According to DFT-HSE06, monoclinic Ni3AgCoCuSn2 [Pm] has a theoretical band-gap energy of 0.0 eV.

At the HSE12s level, the (110) surface of La2RhSn4 [Amm2] (8.1 Å film) shows a theoretical band-gap energy of 0.0 eV.

According to DFT (LDA), a (001)-oriented slab of CdSn4Se5 (about 15 Å thick ({100} on the underlying cubic axes), with S for the outermost Se) has a theoretical band-gap energy of 0.0 eV.

At the r2SCAN+SOC level, the (100) face of tetragonal YRhAu2 [I4/mmm] (4.0 Å film) shows a theoretical band-gap energy of 0.0 eV.

At the HISS level, the (010) face of monoclinic NbVO5 [P21/m] (5.5 Å film) shows a theoretical band-gap energy of 4.6 eV.

According to HSEsol, a sheet of ZnS2C2O6F6 [R-3] (2 layers) has a theoretical band-gap energy of 8.0 eV.

At the DFT-r2SCAN level, the (100) face of orthorhombic WMo2Ge6 [Fmmm] (7.0 Å film) shows a theoretical band-gap energy of 0.0 eV.

At the DFT-HSE06 level, orthorhombic Li3NbO4 [Pmn21] shows a theoretical band-gap energy of 7.1 eV.